Simulation summary

* α-cristobalite SiO2(101) with a single-silanol density of 4.9 × 10^14 cm⁻², etch step (*O)3SiF + HF(g) + HF(g) → (*O)2SiF2 + *OH + HF(g) (HF breaking the Si-O back bond, with a second HF as the proton's relay), 1.63 nm² surface cell: ωB97M-V//r²SCAN+rVV10 with a CCSD(T) cluster correction (remark: r2SCAN+rVV10 missed its lab check on barriers) activation barrier (from the adsorbed state) 1.67 eV, transition-state energy (relative to the separated reactants) 0.55 eV, reverse barrier (from the adsorbed products) 0.72 eV
* H/Ge(111) at a coverage of one H on every top-layer Ge atom, etch step (*Ge)SiI3 + H(g) → *Ge• + SiHI3(g) (H• breaking the last Si-Ge back bond, from the Si side), 1.25 nm² surface cell: RPBE//r²SCAN+rVV10 (remark: r2SCAN+rVV10 missed its lab check on barriers; a lower path may exist; a state is metallic, and so sensitive to the k-mesh; any barrier to the etchant's arrival is left out; for an etchant aimed at that atom, though a free one may go elsewhere; semilocal DFT tends to lower or remove radicals' barriers) activation barrier (from the start of the path) 0.07 eV
* NH2/NH-terminated β-Si3N4(0001) (6.0 NH2/nm², 6.0 NH/nm²), etch step (*N)2(*NH)Si(OH) + H2O(g) + H2O(g) → (*N)(*NH)Si(OH)2 + *NH + H2O(g) (H2O breaking the Si-N back bond (to *N), with a second H2O as the proton's relay), 1.50 nm² surface cell: rev-vdW-DF2//r²SCAN+rVV10 (remark: r2SCAN+rVV10 missed its lab check on barriers; a lower path may exist) activation barrier (from the adsorbed state) 2.01 eV, transition-state energy (relative to the separated reactants) 0.99 eV, reverse barrier (from the adsorbed products) 0.27 eV, overall barrier (largest rise from any state to a later one, desorption included) 2.05 eV
* H/Si(111) at a coverage of one H on every top-layer Si atom, etch step (*Si)3Si(OCH3) + HF(g) → (*Si)2SiF(OCH3) + *SiH (HF breaking the Si-Si back bond), 1.15 nm² surface cell: r²SCAN+rVV10 (remark: this method missed its lab check on barriers) activation barrier (from the adsorbed state) 1.90 eV, transition-state energy (relative to the separated reactants) 1.44 eV, reverse barrier 2.02 eV